Calculated properties

Task: estimate the HISS+SOC result for orthorhombic BaCa4Bi2O2 (Pmm2) (remark: doubtful: the cell and its end members may not have kept one structure).
Answer: enthalpy of mixing ΔH_mix from the P4/mmm end members Ba5Bi2O2 and Ca5Bi2O2 51.19 meV atom⁻¹